Si2CGe (11-20) in R3m, 8.3 Å film by PBE => electronic density of states near the Fermi level (within about 0.2 eV) 0.288 states/eV per atom
AlGa5N6 in Cm, substitutional Pb on the Ga site (site 3 of 5), 1 in 15 by PBE+D3 (remark: doubtful) => theoretical largest gap near E_F 1.224 eV